Computed values

[rVV10] NbS2 (P-6m2), sheet, 4 layers: work function = 6.23 eV